formula & symmetry & case & functional & theoretical smallest valence-to-conduction band gap at the same k-point [eV] \\
\hline
InSc$_2$YN$_4$ & I$\bar{4}$m2 & biaxially strained by -1.6% in the (001) plane & EV93 & 0.953 \\
Al$_4$InP$_3$As$_2$ & Imm2 & - & DFT (r2SCAN) & 1.956 \\
LuSbI$_6$ & C2 & - & HSEsol & 3.214 \\
Sc$_2$ZnGeN$_4$ & Pm & - & LMBJ & 2.161 \\